a learned potential, Reuss's bound at 300 K, on a structure that the potential relaxed and DFT didn't gives BaPd5P3 (space group Cmcm, orthorhombic) a KR (300 K, MLIP) of 124.5 GPa.